{"formula": "ZnSnAs₂", "sg": "P-4m2, #115", "xc": "SevenNet-l3i5 (machine-learned potential)", "bulk modulus [GPa]": 51}